[GGA-PBEsol] BeMg2Te2Se [Cm] (remark: without LO-TO splitting): top zone-centre optical mode = 476 cm-1